PBEsol run on MgCd2SSe2 (space group Cmc2_1), (1 0 0) slab, 18.9 Å slab finished: valence band maximum below the vacuum level = 6.16 eV